Simulation summary

formula, symmetry, method, polycrystalline shear wave velocity [km s⁻¹], Debye temperature derived from elastic moduli [K]
K₂SnHfTe₃Se, "Pm, no. 6", PBEsol, 1.880, 195.9
YAgSeS, Cm, PET-OMAD-S (machine-learned potential), 1.916, 222.5